Within r2SCAN, vacancy-mediated silver diffusion in HfC (Fm-3m, No. 225) (occupying the C lattice site, associated with a missing C atom) is found to have a magnetic moment of the silver atom in the minimum-energy configuration of 0 Bohr magnetons, a relaxation volume in the lowest-energy state of 16.6 Å3, a shortest Ag-Hf distance in the lowest-energy state of 2.56 angstrom and a shortest Ag-C distance in the lowest-energy state of 3.27 angstrom.
Within RPBE on rescaled PBEsol geometries, silver as a solute on the (111) face of Co (Fm-3m, No. 225) (Ag adatom attached to the close-packed B-type step (triangular microfacet) of unreconstructed vicinal (332), terrace width 11.3 Å, one Ag per 7.3 Å of step) is found to have an Ag site moment, m(Ag) of 0.0 Bohr magnetons.